Calculated properties

* PtBi4 (space group I41/a): r2SCAN+rVV10 N(EF) including spin-orbit coupling 0.32 per eV per atom
* PdRuTa2 (space group #123): r²SCAN unscreened intraband plasma energy 5.25 eV, lowest bare plasma energy over all polarisations 3.30 eV, position of the lowest plasmon resonance 13.72 eV, solar absorptivity of the opaque material 37 %, luminous transmittance of a 10 nm thick film 16 %, hyperbolic bandwidth 0.00 eV
* AlMgZn (space group #74): r²SCAN interband part of Im ε(ω) at a photon energy of 0.5 eV 158, interband part of Im ε(ω) at a photon energy of 0.75 eV 127, interband part of Im ε(ω) at a photon energy of 1 eV 58, interband part of Im ε(ω) at a photon energy of 1.25 eV 37, interband part of Im ε(ω) at a photon energy of 1.5 eV 32, interband part of Im ε(ω) at a photon energy of 2 eV 22
* FeGeMgO4 (space group #74): r2SCAN+U C44 90.4 GPa, C55 100 GPa, C66 66.6 GPa
* Ag3CuMg4 (space group #123): r²SCAN average volume per atom 17 Å^3/atom
* Dy3Rb3S8Zr (space group #166): r2SCAN+rVV10 (remark: 4f levels left out) theoretical E_gap 2.1 eV
* EuPb3 (space group #221): r²SCAN Pb 6p electron count per atom (filled states) 2.3, lead 6p band centre (filled states only, Fermi level at zero) -2.39 eV
* Cu2F6Ge (space group #136): r²SCAN intensity reflection coefficient at 450 nm 7 %, intensity reflection coefficient at 550 nm 8 %, intensity reflection coefficient at 633 nm 8 %, intensity reflection coefficient at 650 nm 8 %
* Ge2LaNi2 (space group #129): r²SCAN interband part of Im ε(ω) at a photon energy of 3 eV 11, interband part of Im ε(ω) at a photon energy of 5 eV 8.5
* LiPuRbS3 (space group #63): r2SCAN+rVV10 hole eff. mass (a direction) 0.78 m0, c-axis hole mass mh,c 1.6 m0, effective mass of holes in the b direction 20 m0
* CuIrS2 (space group #10): r²SCAN Cu 3d electron count per atom (filled states) 9.7, occupied Cu 3d band center relative to the valence band maximum -2.65 eV, Ir 5d electron count per atom (filled states) 7.6, occupied Ir 5d band center relative to the valence band maximum -3.39 eV, S 3p electron count per atom (filled states) 4.5, occupied S 3p band center relative to the valence band maximum -5.07 eV
* La6P5Se (space group C2/m): r2SCAN+rVV10 absorption cross section per unit volume of a small sphere in water from 400 to 700 nm 9.8 μm²/μm³, absorption cross section per unit volume of a small sphere in water from 700 to 1350 nm 2.5 μm²/μm³
* K2H2P2O6·2H2O (space group #14): r²SCAN theoretical Eg^dir 5.90 eV
* CuFeAlO4 (space group C2221): r2SCAN+U average volume per atom 10 Å^3/atom
* C16H15AgClN3 (space group #2): r2SCAN+rVV10 shifted to the HSE06 gap refractive index n at 40° from [010] (λ = 589 nm) 1.67, n(589 nm) at 35° from the a axis 1.88, n at 589 nm along the indicatrix axis 46° from the crystallographic c axis 2.11
* double perovskite Cl6Cs2KSc: GW (G₀W₀@r2SCAN) theoretical Eg^dir 7.71 eV, renormalisation factor Z at the valence-band maximum 0.79, Z factor at the conduction band edge 0.77, theoretical E_gap with SO coupling 7.68 eV, theoretical spin-orbit-corrected direct band-gap energy 7.68 eV